{"compound": "tetragonal (P42/nmc) Hf0.5Zr0.5O2 with Ca on 6.25% of the cation sites and W on 6.25% of the cation sites", "system": "stress-free, one quasi-random Hf14Zr14Ca2W2O64 cell", "method": "LDA", "remark": "not checked against measurements; the tetragonal cell is distorted, and is tetragonal only on average", "shortest axis of the pseudocubic unit cell [Å]": 5.035, "intermediate pseudocubic lattice parameter [Å]": 5.060, "longest edge of the pseudocubic cell [Å]": 5.118}
{"compound": "unmodified ruthenium (0001)", "system": "ordered monolayer of the phosphonic acid C8H19O3P (R-PO(OH)2 → RPO3H* + ½ H2, R = octyl), packing density 3.17 molecules/nm², 1 per supercell", "method": "optB88-vdW on rev-vdW-DF2 geometries", "remark": "not checked against measurements", "per-molecule reaction energy ΔEr (from the uncoated surface and gaseous reactant, ΔEr < 0 favorable) [eV]": -2.88}
{"compound": "a-GaZnO (Ga:Zn = 1:5)", "system": "Zn atom (bonded to 4 O; 2.66 Å from the defect) at interstitial H (charge -1; as a hydroxyl; nearest metals Zn at 2.2 Å, Ga at 2.3 Å, Zn at 2.5 Å, Zn at 2.6 Å and Zn at 2.7 Å)", "method": "LAK on r²SCAN geometries", "remark": "such values missed their lab check; a learned potential made the glass; metals trap two of the electrons, and in HSE06 such forms are almost never as stable as charge +1; includes a lasting rearrangement of the glass", "⁶⁷Zn NMR quadrupolar coupling parameter C_Q [MHz]": -23.2}
{"compound": "amorphous TiO2 with 4.1 OH per nm²", "system": "tetrakis(dimethylamido)titanium adsorbed on a full inhibitor layer of butanethiol (bound by BuSH + OH* → C4H9S* + H2O; 2.7 per nm²), less one molecule per cell,, 1.46 nm² cell", "method": "transition-state theory on HSE06-D3(BJ)//r²SCAN+rVV10", "remark": "not checked against measurements; one patch of a glass that a learned potential made; with estimated vibrations", "activation energy of non-dissociative desorption at 250 °C (Arrhenius) [eV]": 1.57, "log10 of the first-order rate constant for molecular desorption in s⁻¹ at 150 °C": 2.0, "log10 of the first-order rate constant for molecular desorption in s⁻¹ at 250 °C": 5.6, "log10 of the first-order rate constant for molecular desorption in s⁻¹ at 350 °C": 8.0}
{"compound": "tetragonal barium titanium oxide", "system": "substitutional Ru impurity at the Ti site (RuTi)", "method": "r²SCAN with HSE06 band edges", "remark": "the perfect host is probably unstable at 0 K; a further charge may be stable", "maximum stable charge state [e]": 4, "lowest thermodynamically stable charge state [e]": -2}
{"compound": "GaN (gallium(III) nitride)", "system": "substitutional F impurity at the N site next to a vacant Ga site (FN–VGa), charge +1, spin 1, about Cs symmetry, nucleus: Ga with 4 N at 1.93 to 1.95 Å, 1.93 Å from the atom with the most spin, mean of 2 alike", "method": "DD-PBE0 on HSE06 geometries", "remark": "the ground state is unsure; the isotropic part lacks core polarization", "⁶⁹Ga isotropic hyperfine coupling [MHz]": -48.3, "axial hyperfine coupling constant b of ⁶⁹Ga (with A∥ = a + 2b) [MHz]": 0.39}
{"compound": "splitting of chemisorbed SiClI into adsorbed SiCl and an iodine adatom on Si-terminated MoSi2(112) with the tetragonal structure", "method": "optB88-vdW//rev-vdW-DF2", "remark": "the same calculation in rev-vdW-DF2 missed its lab check", "barrier height from the adsorbed reactant to the transition state [eV]": 0.09}
{"compound": "gas-phase reaction LaMe3 + H2O → LaMe2(OH) + CH4", "method": "CCSD(T)//PBE0-D3(BJ)", "remark": "not checked against measurements; the reactants first form a complex; the barrier from the reactants' complex may be much higher", "one-step activation enthalpy at 298 K relative to the separated reactants [kJ mol⁻¹]": -74.6}